DFT results

Within r²SCAN+rVV10, trigonal ordered Mg0.8Zn0.2Se (P3m1, trigonal) is found to have a bulk modulus of 53 GPa.